W2NCl9 in P21/c by r²SCAN+rVV10 -> mean Bader basin volume (W) 10.9 Å³, mean Bader basin volume (N) 14.3 Å³, mean Bader basin volume (Cl) 28.8 Å³
Sc3ZnO in P63/m by DFT-r2SCAN -> magnetisation 0.14 T, spin polarisation at Fermi level 81 %
Ru<sub>2</sub>PdZn<sub>9</sub> in P4/mmm by DFT-r2SCAN -> electrons per atom (filled shells, Ru 4d) 8.1, band centre from the Fermi level (filled shells, Ru 4d) -2.15 eV, electrons per atom (filled shells, Pd 4d) 9.6, band centre from the Fermi level (filled shells, Pd 4d) -3.64 eV, electrons per atom (filled shells, Zn 3d) 10, band centre from the Fermi level (filled shells, Zn 3d) -7.77 eV
La<sub>6</sub>Mg<sub>23</sub>Sb in Fm-3m by DFT-r2SCAN -> states at Fermi level with spin-orbit coupling 0.62 per eV per atom
NiPt<sub>3</sub>Te<sub>8</sub> in C2/m by r²SCAN+rVV10 -> mean Bader basin volume (Ni) 13.0 Å³, mean Bader basin volume (Pt) 20.9 Å³, mean Bader basin volume (Te) 27.1 Å³
Ni<sub>5</sub>O<sub>8</sub> in Imm2 by r²SCAN+U -> shear modulus 54.0 GPa, Young's modulus 145 GPa, Poisson ratio 0.34, density 5.34 g/cm³, hydrostatic bulk modulus 151 GPa, universal anisotropy index 1.1
Ca<sub>2</sub>Mg(PO<sub>4</sub>)<sub>2</sub>·2H<sub>2</sub>O in P-1 by DFT-r2SCAN -> shear modulus 52.2 GPa, Young's modulus 131 GPa, Poisson ratio 0.25, density 2.97 g/cm³, hydrostatic bulk modulus 87.5 GPa, universal anisotropy index 0.27 [lab value: density 2.99 g/cm³ (collinsite, single crystal, measured specific gravity, may contain some Fe)]
RbNbOBr<sub>4</sub> in C2 by r²SCAN+rVV10 -> mean Bader basin volume (Rb) 26.6 Å³, mean Bader basin volume (Nb) 11.3 Å³, mean Bader basin volume (O) 15.2 Å³, mean Bader basin volume (Br) 35.8 Å³